Calculated properties

With HISS + one-dimensional multiphonon theory with HSE06 coupling, we obtain for carbon in an interstitial position (Cᵢ) in monoclinic ZrO₂ (total magnetic moment 1 μB for q = +1 and 0 μB for q = 0) (remark: one charge is never the lowest (negative U); near or past the s-wave limit, so it only shows fast capture; such values missed their lab check badly, and real capture can be far faster) a direct MPE electron capture cross section at 300 K (initial charge +1) of 1.4e-14 cm².

Calculations on Li on Ga's site next to a vacancy of O in beta-Ga2O3 (C2/m) (on the O site with 3 Ga neighbours at a mean 1.91 Å and the Ga site with 6 O neighbours at a mean 2.00 Å, net spin 1 μB at charge -1 and 0 μB at charge -2, in a metastable form at charge -2) with r²SCAN + one-dimensional multiphonon theory with HSE06 coupling (remark: one charge is never the lowest (negative U); the host also self-traps holes; from an extrapolated curve; other routes probably dominate; such values missed their lab check badly, and real capture can be far faster) yield a direct nonradiative multiphonon hole capture cross section at T = 300 K, initial charge state -2 of 1e-15 cm².